First-principles data

## La2Ir4GeAs3 [P-4m2, tetragonal], Sn on the Ge site (SnGe), substituted fraction x = 1/4
TASK results
density of states N(E) averaged over approximately EF ± 0.4 eV: 0.486 states/eV per atom

## Ni8P [I4/mmm, tetragonal]
DFT (PBEsol) results
density of states N(E) averaged over approximately EF ± 0.4 eV: 1.346 states/eV per atom
spin polarisation in the vicinity of the Fermi level: -26.62 %
highest spin magnetic moment among all atomic sites: 0.332 μ_B

## Sc3Hf5P8 [R-3m]
MN15-L results
density of states N(E) averaged over approximately EF ± 0.4 eV: 0.320 states/eV per atom

## NaBaNb2O6 [P4/mmm], Sr substituting for Ba, 16.7% Sr
MS-B86bl results
density of states N(E) averaged over approximately EF ± 0.4 eV: 0.166 states/eV per atom

## CoPt4Ni3 [C2/m, monoclinic], neutral Ni vacancy (VNi) (next to 2 Co, 4 Ni and 6 Pt), 24-atom simulation cell
DFT (r2SCAN) results
density of states N(E) averaged over approximately EF ± 0.4 eV: 0.761 states/eV per atom
spin polarisation in the vicinity of the Fermi level: -53.58 %
total spin magnetic moment of the cell: 16.47 μ_B
highest spin magnetic moment among all atomic sites: 2.223 μ_B

## Sr2Rh3Sn [R-3m, rhombohedral], Na on the Sr site (NaSr), substituted fraction x = 1/8
r2SCAN+SOC results
density of states N(E) averaged over approximately EF ± 0.4 eV: 0.619 states/eV per atom

## Cr3Al [Pm-3n], In substituting for Al, 25% In
SCAN results
density of states N(E) averaged over approximately EF ± 0.4 eV: 0.683 states/eV per atom

## Fe5Al8 [I-43m, cubic], Mo on the Al site (MoAl) (12-fold site), substituted fraction x = 1/16
DFT (LDA) results
density of states N(E) averaged over approximately EF ± 0.4 eV: 0.791 states/eV per atom
spin polarisation in the vicinity of the Fermi level: -27.74 %
highest spin magnetic moment among all atomic sites: 1.665 μ_B